Fe2Co (I4/mcm) was studied in PBE, where its ΔEf equals 0.20 eV per atom.
Within r²SCAN, Ca(O2)2 (I4/mcm) is found to have an atomic volume of 12.9 A^3/atom.
triclinic Mg2P2O7·2H2O (P1, #1) was studied in r²SCAN, where its mass density equals 2.85 g cm⁻³ and its E_coh equals 4.79 eV per atom.
Within r²SCAN, PdTlPb6 (I4/m) is found to have an atomic volume of 29.1 A^3/atom.
tetragonal Al2Cu9Li5Si4 (P-4m2, #115) was studied in PBEsol, where its mass density equals 5.41 g cm⁻³ and its DOS(EF) equals 0.20 per eV per atom.
SbAsS3 (P21/c) was studied in r2SCAN+rVV10, where its mass density equals 3.91 g cm⁻³, its energy above the convex hull of competing phases equals 18 meV/atom and its E_coh equals 3.25 eV per atom. In experiments on it, the density is 4.01 g/cm³ (getchellite, X-ray density from cell).
Within r2SCAN+rVV10, rhombohedral Ag2Ba2C3S3 (R-3m, #166) is found to have an atomic volume of 20.8 A^3/atom.
orthorhombic ScLaSe3 (Pnma, #62) was studied in r2SCANh, where its ΔEf equals -2.24 eV per atom.
Within r²SCAN, trigonal Ni4O5 (P-3m1, #164) is found to have a total magnetic moment per atom of 0.05 Bohr magnetons per atom.
Within r²SCAN, rhombohedral Ir3RhS6 (R3, #146) is found to have a bulk modulus B of 173 GPa.
ferropseudobrookite (iron dititanate) was studied in r²SCAN, where its site magnetic moment (max.) equals 3.40 μB, its volume magnetization μ0M equals 0.00 T and its energy gain of the FM state over the most stable alternative spin configuration equals -31 meV per magnetic atom.
half-Heusler PtHfGe was studied in r²SCAN, where its atomic volume equals 19.3 A^3/atom.
Within r²SCAN, tetragonal V4CaSr3O12 (I4/mmm, #139) is found to have an atomic volume of 11.2 A^3/atom.
Nb2NH (P63/mmc) was studied in r²SCAN, where its mass density equals 7.99 g cm⁻³, its E_coh equals 5.76 eV per atom and its DOS(EF) equals 0.24 per eV per atom.
orthorhombic Mn2AcGeN (Cmcm, #63) was studied in r²SCAN, where its atomic volume equals 17.8 A^3/atom.
Within r2SCAN+U, triclinic Mn2NiCl6 (P-1, #2) is found to have a calculated Eg of 2.28 eV.
Within r²SCAN, rhombohedral ScKTe2 (R-3m, #166) is found to have a mass density of 4.32 g cm⁻³, an energy above the convex hull of competing phases of -70 meV/atom and an E_coh of 3.84 eV per atom.
tetragonal SnInAuPdLa (P4/nmm, #129) was studied in r²SCAN, where its atomic volume equals 23.4 A^3/atom.
Within r²SCAN, hexagonal Pd3BaGe2 (P6/mmm, #191) is found to have a ΔEf of -0.62 eV per atom.
Within r2SCAN+rVV10, tetragonal SnCa2NaH (P4/mmm, #123) is found to have an atomic volume of 22.5 A^3/atom.
Within r²SCAN, hexagonal Al3GaNb2Zr3 (P63/mcm, #193) is found to have a ΔEf of -0.48 eV per atom.
monoclinic BaB2OF6 (C2, #5) was studied in PBE, where its mass density equals 3.08 g cm⁻³ and its E_coh equals 5.59 eV per atom.
monoclinic VP2O7 (C2, #5) was studied in r2SCAN+U, where its calculated direct band gap equals 1.28 eV.
Within HSE06, cubic WSBr (F-43m, #216) is found to have a calculated Eg of 1.92 eV.